Formula  Case  Functional  Remark  Energy of adsorption, negative when adsorption is favorable [eV]
CHF₃ on the clean, siloxane-closed (0001) surface of α-quartz SiO₂  adsorbed as the whole molecule, 0.70 per square nanometre  r²SCAN+rVV10  not checked against measurements  -0.26